Computed values

1. α-aluminium oxide, (Ga_Al–N_O) defect complex, charge +2, spin 1/2, about C1 symmetry, nucleus: Al with 5 O at 1.84 to 1.98 Å and 1 N at 1.96 Å, 1.96 Å from the atom with the most spin: r2SCAN on HSE06 geometries (remark: the isotropic part lacks core polarization) ²⁷Al isotropic hyperfine coupling constant -20.7 MHz, ²⁷Al anisotropic hyperfine constant b (A∥ = a + 2b) 0.38 MHz
2. AlN (aluminium nitride), (Zn_Al–H_i) defect complex, charge +1, spin 1/2, about Cs symmetry, nucleus: Al with 4 N at 1.87 to 1.90 Å, 1.9 Å from the atom with the most spin, mean of 2 alike: HSE06 (remark: the isotropic part lacks core polarization) ²⁷Al isotropic hyperfine coupling constant -23.0 MHz, ²⁷Al anisotropic hyperfine constant b (A∥ = a + 2b) 0.84 MHz